compound  case  functional  remark  result
SiHCl3 adsorbed on Si-terminated MnP-type RhSi(011) (axes b < a < c) precovered with 7.6 Cl per nm²  1.58 nm² cell  optB88-vdW//rev-vdW-DF2  the same calculation in rev-vdW-DF2 missed its lab check on clean surfaces  energy of adsorption (negative = exothermic) -0.46 eV
gaseous Co(vtms)(CO)(NO)⁺  doublet, rearranged, cation of: carbonyl(nitrosyl)(vinyltrimethylsilane)cobalt  ωB97X-D3(BJ)  -  Hirshfeld charge of the cobalt atom 0.23 e; net Hirshfeld spin population at the Co site 1.78